{"compound": "In2SeS", "space_group": "Pm, no. 6", "system": "Pm order with 56% unlike pairs", "method": "PBE+D3(BJ)", "cell volume per atom [Å³/atom]": 27.8}
{"compound": "BeGeBi2", "space_group": "R3m, no. 160", "method": "MACE-MPA-0 (machine-learned potential)", "formation energy per atom [eV/atom]": 0.28}